Computed values

Q: What does hybrid DFT (HSE06) give for Al2SiSe (#122) (temperature: 300)?
A: The phonon thermal conductivity along c at 300 K from Boltzmann transport calculations with the HSE06 hybrid functional is 17.16 W/mK.